Simulation summary

Crystal	Space group	System	Method	Result
Nb3Ir	Pm-3n	+0.5% biaxial strain in the (001) plane	MACE-MPA-0 (machine-learned potential)	strain energy 1.028 meV atom⁻¹; mean in-plane stress σ∥ (positive = tensile) 1.883 GPa
zinc-blende CdSe	F-43m	-1% biaxial strain in the (110) plane	PET-OMat-S (machine-learned potential)	strain energy 1.353 meV atom⁻¹; mean in-plane stress σ∥ (positive = tensile) -0.721 GPa
3R-gallium(II) selenide	-	under +1.5% shear between [11-20] and [1-100]	SCAN+rVV10	strain energy 0.716 meV atom⁻¹; shear stress component 0.646 GPa
LiCdInSe3	Cm	+2.4% biaxial strain in the (001) plane	MACE-MPA-0 (machine-learned potential)	strain energy 4.821 meV atom⁻¹; mean in-plane stress σ∥ (positive = tensile) 1.126 GPa
Cu2HgBrCl2I	P1	+1.6% biaxial strain in the (001) plane, other dimensions held	GFN1-xTB (tight binding)	strain energy 1.864 meV atom⁻¹; mean in-plane stress σ∥ (positive = tensile) 0.637 GPa
TiSi2-type RuAl2	-	ε_biax = -1% in the (100) plane	DFT (LDA)	strain energy 3.671 meV atom⁻¹; mean in-plane stress σ∥ (positive = tensile) -4.366 GPa
Mg2STe	R3m	+1.5% biaxial strain in the (0001) plane	DFT-r2SCAN	strain energy 3.201 meV atom⁻¹; mean in-plane stress σ∥ (positive = tensile) 1.236 GPa
AGSe (AgGaSe2)	P-4m2, #115	ε_[110] = +2.4%, uniaxial	LAK	strain energy 1.032 meV atom⁻¹; uniaxial stress (+ tensile, − compressive) 0.607 GPa
YP5	P21/m	+1.6% uniaxial strain along [010]	DFT-r2SCAN	strain energy 2.557 meV atom⁻¹; uniaxial stress (+ tensile, − compressive) 2.501 GPa
SrAl2C2	P-3m1, #164	ε_biax = +0.8% in the (0001) plane	rSCAN	strain energy 1.605 meV atom⁻¹; mean in-plane stress σ∥ (positive = tensile) 2.355 GPa
delafossite silver indium oxide	-	ε_[11-20] = -2%, uniaxial	rSCAN	strain energy 2.905 meV atom⁻¹; uniaxial stress (+ tensile, − compressive) -2.970 GPa
alpha-silver gallium oxide	R-3m, #166	under +3% shear between [11-20] and [0001]	PBEsol+D3(BJ)	strain energy 0.437 meV atom⁻¹; shear stress component 0.400 GPa